DFT results

## Ca2LuCo7P3 (space group I-4m2)
r2SCAN results
remark: doubtful: the cell isn't fully relaxed
heat of formation: -0.38 eV per atom

## AlPtCoTi (space group #216)
PBEsol results
heat of formation: -0.75 eV per atom

## BiSnAu (space group #216)
r2SCAN+rVV10 results
heat of formation: 0.02 eV per atom

## Hf2MoGe2 (space group P4/mbm)
PET-OMat-S (machine-learned potential) results
heat of formation: -0.60 eV per atom

## germanium ditelluride (space group #186)
LDA results
remark: doubtful: it includes the strain energy of another functional's geometry
heat of formation: 0.03 eV per atom

## Zn2AgMgTe4 (space group #40)
PBEsol results
heat of formation: -0.35 eV per atom

## Sn3S2Se4 (space group #164), P-3m1-type order, 33% pairs of dissimilar atoms
MACE-MPA-0+D3(BJ) (machine-learned potential) results
heat of formation: -0.45 eV per atom

## AgNaF3 (space group #221)
SevenNet-0 (machine-learned potential) results
heat of formation: -1.66 eV per atom

## Co2SbO6 (space group #162)
PBEsol results
heat of formation: -1.22 eV per atom

## PtLa4O8 (space group #65)
r2SCAN results
heat of formation: -2.92 eV per atom

## BiAuRb2Cs3Sb (space group #160)
PBEsol results
heat of formation: -0.44 eV per atom

## CuAl5Se6S2 (space group #160)
PBEsol results
heat of formation: -0.84 eV per atom